First-principles data

| formula | space group | method | average surface energy of the equilibrium crystal shape from slabs relaxed only with a machine-learning potential [J/m2] | Wulff area fraction of the predominant crystal form, from slabs optimized solely with a machine-learned interatomic potential [%] | equilibrium morphology flatness (slabs optimized with a machine-learning force field alone) | elongation of the equilibrium crystal shape from slabs relaxed only with a machine-learning interatomic potential | sphericity Ψ of the Wulff construction from MLIP-relaxed slabs without DFT relaxation |
|---|---|---|---|---|---|---|---|
| InGaF6 | R-3 | PET-OMat, on slabs that it relaxed and DFT didn't | 0.65 | 33 | 1.08 | 1 | 0.95 |
| lithium aluminum disulfide | Pna2_1 | PET-OMat, on slabs that it relaxed and DFT didn't | 0.58 | 36 | 1.14 | 1.08 | 0.92 |